Computed values

When an N atom (in C8H24N4O3Ta; bonded to 2 C and Ta; accepting an H bond from O; N-C 1.46 Å, N-Ta 1.99 Å) of the adsorbed product of the step O-Ta(NMe2)4* + O3 → O-Ta(NMe2)3(NMeCH2-OOOH)* (earlier: Ta(NMe2)5 binds at O-H and loses NMe2 as HNMe2) on low-cristobalite SiO2 (101) facet terminated by single silanols at 4.9/nm² (surface coverage 0.61 nm⁻²) is calculated with HSE06 ΔSCF on r²SCAN+rVV10 geometries (remark: not checked against measurements; the product may have lower forms), the N 1s BE shift, ref. N bonded to 2 C and Ta in gaseous Ta(NMe2)5, averaged over 5 such atoms is 1.23 eV.
We ran PBEsol on HSE06 geometries on Lu on Hf's site next to S on O's site in monoclinic HfO2 in P21/c (charge 0, spin 1/2, on the O site with 3 Hf at a mean 2.08 Å, about C1 symmetry, nucleus: Hf with 6 O at 2.05 to 2.23 Å and 1 S at 2.44 Å, 2.44 Å from the atom with the most spin) (remark: this charge is never the stable one; the isotropic part lacks core polarization) and found that its A_iso(¹⁷⁷Hf) is 8.72 MHz and its ¹⁷⁷Hf anisotropic hyperfine parameter b (A∥ = a + 2b) is 3.00 MHz.